formula & symmetry & method & K_0 [GPa] \\
\hline
In2AsSb & P3m1 & PET-OMAD-S (machine-learned potential) & 45 \\